Calculated properties

Crystal; Space group; Case; Theory; Result
La3Ti2N6; I4/mmm; (101) surface, 11.6 Å film; r2SCAN meta-GGA; D(E) averaged from about 0.2 eV below to about 0.2 eV above EF 0.358 states/eV per atom
RbHS; R3m; (11-20) surface, 12.9 Å film; MVS; E_vac − E_CBM 0.89 eV